DFT results

SiO2 (silicon dioxide) (C2/c), (100) slab, terminated by SiO over O by r²SCAN => E_surf 1.68 J/m² [experiment: SiO2 (phase not stated): mean surface energy = 0.2577 J/m² (powder, filler surface in air, sum of dispersion and polar components, gravimetric wetting measurement)]
NdRh2Ge2 (I4/mmm), (001) surface, ending in half a plane of Nd over Ge by r²SCAN => E_surf 1.30 J/m²
thortveitite-type scandium digermanate, (111) slab, terminated by O over O and Sc by r²SCAN => E_surf 1.15 J/m²
MnTa2Se4 (C2/m), (100) surface, ending in half a plane of Mn over Se by r²SCAN => E_surf 0.53 J/m²